At the r2SCAN level, Ti5Os4Be (space group P4/mmm, tetragonal) shows a (ρλ)_max (worst transport axis) of 46.7 ×10⁻¹⁶ Ω m².
At the r2SCAN level, GdFe2Ge2 (space group I4/mmm) shows a (ρλ)_max (worst transport axis) of 20.0 ×10⁻¹⁶ Ω m² and a transport spin polarization of 64 %.
At the r2SCAN level, Ti2CTe (space group R3m, rhombohedral) shows a (ρλ)_max (worst transport axis) of 35.1 ×10⁻¹⁶ Ω m².
According to r2SCAN, HfTi2Ag (space group P4/mmm) has a (ρλ)_max (worst transport axis) of 33.1 ×10⁻¹⁶ Ω m².
At the r2SCAN level, CsRh2As2 (space group I4/mmm, tetragonal) shows a (ρλ)_max (worst transport axis) of 160 ×10⁻¹⁶ Ω m².
According to r2SCAN, CaZrRh (space group P4/nmm) has a (ρλ)_max (worst transport axis) of 41.3 ×10⁻¹⁶ Ω m².
At the r2SCAN level, La2Ni3RhGa4 (space group P-4m2, tetragonal) shows a (ρλ)_max (worst transport axis) of 32.2 ×10⁻¹⁶ Ω m².
According to r2SCAN, HfZr2N3 (space group Immm, orthorhombic) has a (ρλ)_max (worst transport axis) of 9.54 ×10⁻¹⁶ Ω m².